Computed values

BaCo2AsPO8 in R3, -2% biaxial strain in the (0001) plane by LDA -> maximum atom-resolved spin moment 2.545 Bohr magnetons